Simulation summary

Experiment gives FePd (CuAuI type, P4/mmm) an ordered moment of 2.85 μB (for Fe). PBE predicts that iron palladium (FePd) [R-3m, #166] has a DOS within ~0.4 eV of EF of 0.954 states/eV per atom, a spin polarization around the Fermi energy of -66.86 % and a largest local spin magnetic moment μ_spin of 2.959 μ_B.
r2SCAN predicts that Al2AsIn2P2Sb [Pmm2, #25] has a mh* (harmonic average over directions) of 0.189 m_e.
PET-OMat-S+D3(BJ) (machine-learned potential) predicts that Cl substituting for S (site 1 of 3) in Zr2S3Se [P3m1] (1 in 12) has a substitutional energy of -0.57 eV.
PBE gives Ge2PtZr [Pmn2_1, #31] a DOS within ~0.2 eV of EF of 0.408 states/eV per atom.
RPBE gives CuPdSn2(010) [Pnnm, #58] (slab thickness = 14.1 Å) a calculated energy gap of 0.00 eV.
HSEsol predicts that the (001) surface of beta-SnF2 [P212121] (16.3 Å film) has an EA of 2.07 eV.
PET-OMat-S+D3(BJ) (machine-learned potential) gives BiSbSeTe2 [R3m, #160] a volume per atom of 30.6 Å3/atom.
PW91 predicts that wolframite-type indium tantalate(010) (slab thickness = 11.6 Å) has a surface energy per unit area of 0.76 J/m^2.